compound & symmetry & case & method & hole mass (harmonic mean over directions) [m_e] \\
\hline
monoclinic K$_6$TaNbS$_{16}$ & C2, No. 5 & - & GGA-PBE & 1.756 \\
trigonal Al$_2$InGaO$_6$ & P$\bar{3}$m1, No. 164 & - & GGA-PBEsol & 1.524 \\
CdZn3Se4 & Cm & at 12 GPa & GGA-PBE & 0.297 \\
Zn4SSeTe2 & P3m1 & - & mBJ & 0.403 \\